According to r²SCAN-D4//ωB97X-D3(BJ), the gas-phase ion-pair process e⁻ + SbO(OH)₂ → SbO(OH)⁺ + OH⁻ + e⁻ (remark: not checked against measurements) has a reaction threshold energy from thermochemistry at 0 K of 9.97 eV.
At the ωB97M-V//ωB97X-D3(BJ) level, the gas-phase dissociative electron attachment e⁻ + SeH(NEtMe) → SeH + NEtMe⁻ (remark: not checked against measurements) shows a reaction threshold energy from thermochemistry at 0 K of 1.38 eV.
According to r²SCAN-D4//ωB97X-D3(BJ), the gas-phase DI channel e⁻ + WO₂Br₂ → 2e⁻ + WOBr₂⁺ + O (remark: not checked against measurements) has a reaction threshold energy from thermochemistry at 0 K of 15.62 eV.
According to B2GP-PLYP-D3(BJ)//ωB97X-D3(BJ), the gas-phase ion-pair formation e⁻ + InH(NMe2)2 → In(NMe2)2⁺ + H⁻ + e⁻ (remark: not checked against measurements; a ground state's spin is unsure) has a reaction threshold energy from thermochemistry at 0 K of 8.68 eV.
At the ωB97M-V//ωB97X-D3(BJ) level, the gas-phase ion-pair formation e⁻ + WOCl4(NHMe2) → WOCl4⁻ + HNMe2⁺ + e⁻ (remark: not checked against measurements) shows a reaction threshold energy from thermochemistry at 0 K of 5.43 eV.
According to ωB97M-V//ωB97X-D3(BJ), the gas-phase ion-pair formation e⁻ + Mg(NCO)2 → Mg(NCO)⁺ + NCO⁻ + e⁻ (remark: not checked against measurements) has a reaction threshold energy from thermochemistry at 0 K of 8.98 eV.
According to r²SCAN-D4//ωB97X-D3(BJ), the gas-phase dissociative electron attachment e⁻ + GeCl2(py) → GeCl(py)⁻ + Cl (py: pyridine) (remark: not checked against measurements) has a reaction threshold energy from thermochemistry at 0 K of 2.95 eV.
At the ωB97M-V//ωB97X-D3(BJ) level, the gas-phase ion-pair formation e⁻ + SnMe(NMe2)2 → Sn(NMe2)2⁺ + CH3⁻ + e⁻ (remark: not checked against measurements) shows a reaction threshold energy from thermochemistry at 0 K of 8.02 eV.